Computed values

compound  symmetry  theory  conduction-band effective mass [m_0]
triclinic C<sub>8</sub>H<sub>10</sub>FeN<sub>4</sub>O<sub>6</sub>S<sub>2</sub>  P-1, triclinic  r²SCAN+rVV10  5.50
rhombohedral AgBi<sub>2</sub>VO<sub>6</sub>  R3, rhombohedral  r2SCAN  2.30
BaTa6O16  Amm2  r2SCAN  0.74
RbThTe2Cl  P21/m  r²SCAN+rVV10  0.89
Rb2PdBrCl3  Amm2  r²SCAN+rVV10  1.10
cubic Sr<sub>2</sub>NF (strontium nitride fluoride)  Fd-3m, cubic  r2SCAN  0.42
monoclinic Ba<sub>3</sub>CeCr<sub>2</sub>O<sub>9</sub>  C2, monoclinic  r²SCAN+U  24.00
tetragonal Sr<sub>8</sub>As<sub>5</sub>Cl  I-4, tetragonal  r²SCAN+rVV10  0.33
monoclinic Rb<sub>2</sub>NaNpSe<sub>4</sub>  P2/m, monoclinic  r²SCAN+rVV10  5.10
Sr2Al(CO3)F5  P21/c  r2SCAN  2.10
monoclinic Ag<sub>2</sub>Mn<sub>2</sub>GeS<sub>6</sub>  C2/m, monoclinic  r2SCAN  0.76
ZrHSCl  R3m  r²SCAN+rVV10  1.40
orthorhombic LaAmZr<sub>2</sub>O<sub>7</sub>  Imma, orthorhombic  r2SCAN  21.00
KCu2AsBr6  R-3  r²SCAN+rVV10  0.96
monoclinic Cs<sub>3</sub>Pr<sub>2</sub>TbTe<sub>6</sub>  C2/m, monoclinic  r²SCAN+rVV10  0.47
triclinic La<sub>2</sub>Cu<sub>2</sub>O<sub>5</sub>  P-1, triclinic  r2SCAN  5.60
CaBiO3  P21/c  r2SCAN  0.62
rhombohedral Sr<sub>2</sub>V(BO<sub>3</sub>)<sub>2</sub>  R-3m, rhombohedral  r²SCAN+U  0.55
monoclinic NaTlCaO<sub>3</sub>  P2<sub>1</sub>/m, monoclinic  r2SCAN  0.34
trigonal CsDyMnBr<sub>6</sub>  P312, trigonal  r²SCAN+U+rVV10  2.30
cubic LaRhTe  F-43m, cubic  r²SCAN+rVV10  0.40
cubic RbBaCrH<sub>6</sub>  F-43m, cubic  r2SCAN  1.50
orthorhombic C<sub>5</sub>H<sub>4</sub>O<sub>4</sub>  Cmcm, orthorhombic  r²SCAN+rVV10  4.90
trigonal TlAcI  P-3m1, trigonal  r²SCAN+rVV10  0.60